First-principles data

* Ni3AuGe6 [R-3m]: r2SCAN meta-GGA principal EFG component V_zz at the Au site -25.6 ×10²¹ V/m², asymmetry parameter of the electric field gradient at Au 0.00, Au quadrupolar coupling constant C_Q (absolute value) 338 MHz, Au NQR frequency ν_NQR (highest line) 169 MHz
* tetragonal AuPd5Mg4 [P4/mmm]: r2SCAN meta-GGA principal EFG component V_zz at the Au site 1.66 ×10²¹ V/m², asymmetry parameter of the electric field gradient at Au 0.00, Au quadrupolar coupling constant C_Q (absolute value) 22.0 MHz, Au NQR frequency ν_NQR (highest line) 11.0 MHz
* rhombohedral Ga4Au2PtCa [R-3m]: r2SCAN meta-GGA principal EFG component V_zz at the Au site 28.7 ×10²¹ V/m², asymmetry parameter of the electric field gradient at Au 0.00, Au quadrupolar coupling constant C_Q (absolute value) 380 MHz, Au NQR frequency ν_NQR (highest line) 190 MHz
* tetragonal AlAu4Mg3 [P4/mmm]: r2SCAN meta-GGA principal EFG component V_zz at the Au site -3.13 ×10²¹ V/m², asymmetry parameter of the electric field gradient at Au 0.25, Au quadrupolar coupling constant C_Q (absolute value) 41.4 MHz, Au NQR frequency ν_NQR (highest line) 20.9 MHz
* tetragonal LaCaBa2 [P4mm]: r2SCAN meta-GGA principal EFG component V_zz at the Ca site 0.90 ×10²¹ V/m², asymmetry parameter of the electric field gradient at Ca 0.00, Ca quadrupolar coupling constant C_Q (absolute value) 0.892 MHz, Ca NQR frequency ν_NQR (highest line) 0.191 MHz
* monoclinic PtPd6Ni2 [C2/m]: r2SCAN meta-GGA principal EFG component V_zz at the Pt site -3.08 ×10²¹ V/m², asymmetry parameter of the electric field gradient at Pt 0.17
* rhombohedral PtIr2NiLa6 [R3]: r2SCAN meta-GGA principal EFG component V_zz at the Pt site -12.8 ×10²¹ V/m², asymmetry parameter of the electric field gradient at Pt 0.00
* rhombohedral AuTa14S2 [R-3]: r2SCAN meta-GGA principal EFG component V_zz at the Au site 8.40 ×10²¹ V/m², asymmetry parameter of the electric field gradient at Au 0.00, Au quadrupolar coupling constant C_Q (absolute value) 111 MHz, Au NQR frequency ν_NQR (highest line) 55.6 MHz
* orthorhombic Ir2Rh3Nb3 [Pmmm]: r2SCAN meta-GGA principal EFG component V_zz at the Ir site -3.39 ×10²¹ V/m², asymmetry parameter of the electric field gradient at Ir 0.62, Ir quadrupolar coupling constant C_Q (absolute value) 66.8 MHz, Ir NQR frequency ν_NQR (highest line) 35.5 MHz
* tetragonal Au2Pd4Sr [I4/mmm]: r2SCAN meta-GGA principal EFG component V_zz at the Au site -7.55 ×10²¹ V/m², asymmetry parameter of the electric field gradient at Au 0.00
* spinel MnYb2Se4: r2SCAN+rVV10 principal EFG component V_zz at the Mn site -0.01 ×10²¹ V/m², principal EFG component V_zz at the Se site 7.49 ×10²¹ V/m², asymmetry parameter of the electric field gradient at Se 0.00
* Ag2HgGeSe2S2 [C2]: r2SCAN+rVV10 principal EFG component V_zz at the Hg site 23.1 ×10²¹ V/m², asymmetry parameter of the electric field gradient at Hg 0.70, Hg quadrupolar coupling constant C_Q (absolute value) 216 MHz, Hg NQR frequency ν_NQR (highest line) 116 MHz
* tetragonal ZnMgYCa [P4mm]: r2SCAN meta-GGA principal EFG component V_zz at the Y site 3.95 ×10²¹ V/m², asymmetry parameter of the electric field gradient at Y 0.00
* tetragonal Zn4IrRh5 [P4/mmm]: r2SCAN meta-GGA principal EFG component V_zz at the Ir site -13.7 ×10²¹ V/m², asymmetry parameter of the electric field gradient at Ir 0.00, Ir quadrupolar coupling constant C_Q (absolute value) 270 MHz, Ir NQR frequency ν_NQR (highest line) 135 MHz
* monoclinic Pd4Ni3Cr [C2/m]: r2SCAN meta-GGA principal EFG component V_zz at the Cr site -1.13 ×10²¹ V/m², asymmetry parameter of the electric field gradient at Cr 0.01, Cr quadrupolar coupling constant C_Q (absolute value) 4.11 MHz, Cr NQR frequency ν_NQR (highest line) 2.06 MHz
* TaNbRuPt [Pmmm]: r2SCAN meta-GGA principal EFG component V_zz at the Ta site -0.81 ×10²¹ V/m², asymmetry parameter of the electric field gradient at Ta 0.42, Ta quadrupolar coupling constant C_Q (absolute value) 61.8 MHz, Ta NQR frequency ν_NQR (highest line) 13.0 MHz, asymmetry parameter of the electric field gradient at Nb 0.39
* tetragonal ZnPtMg2 [I-4m2]: r2SCAN meta-GGA principal EFG component V_zz at the Pt site -13.4 ×10²¹ V/m², asymmetry parameter of the electric field gradient at Pt 0.00
* tetragonal AuPt4La2Ge3 [P-4m2]: r2SCAN meta-GGA principal EFG component V_zz at the Au site 11.3 ×10²¹ V/m², asymmetry parameter of the electric field gradient at Au 0.00
* trigonal OsGaSrO6 [P312]: r2SCAN meta-GGA principal EFG component V_zz at the Os site -34.9 ×10²¹ V/m², asymmetry parameter of the electric field gradient at Os 0.19, Os quadrupolar coupling constant C_Q (absolute value) 726 MHz, Os NQR frequency ν_NQR (highest line) 365 MHz
* tetragonal Au5Ba2Ge2 [P4/mmm]: r2SCAN meta-GGA principal EFG component V_zz at the Ge site 1.28 ×10²¹ V/m², Ge quadrupolar coupling constant C_Q (absolute value) 6.04 MHz, Ge NQR frequency ν_NQR (highest line) 1.01 MHz
* orthorhombic Al5PtIrSr [Imm2]: r2SCAN meta-GGA principal EFG component V_zz at the Ir site -4.58 ×10²¹ V/m², asymmetry parameter of the electric field gradient at Ir 0.54
* Ba2AuAl3 [Fmmm]: r2SCAN meta-GGA principal EFG component V_zz at the Au site 35.0 ×10²¹ V/m², asymmetry parameter of the electric field gradient at Au 0.05, Au quadrupolar coupling constant C_Q (absolute value) 463 MHz, Au NQR frequency ν_NQR (highest line) 232 MHz
* tetragonal IrLaSr2Ba [P4/mmm]: r2SCAN meta-GGA principal EFG component V_zz at the Ba site 0.39 ×10²¹ V/m², asymmetry parameter of the electric field gradient at Ba 0.00, Ba quadrupolar coupling constant C_Q (absolute value) 2.24 MHz, Ba NQR frequency ν_NQR (highest line) 1.12 MHz, asymmetry parameter of the electric field gradient at Sr 0.18
* orthorhombic OsRb3O5 [Cmcm]: r2SCAN meta-GGA principal EFG component V_zz at the Os site -53.7 ×10²¹ V/m², asymmetry parameter of the electric field gradient at Os 0.58, Os quadrupolar coupling constant C_Q (absolute value) 1116 MHz, Os NQR frequency ν_NQR (highest line) 588 MHz